Calculated properties

GGA-PBEsol predicts that ordered W0.25Mo0.75S2 (P-6m2, No. 187) has a calculated lowest direct band-gap energy E_dir of 1.580 eV.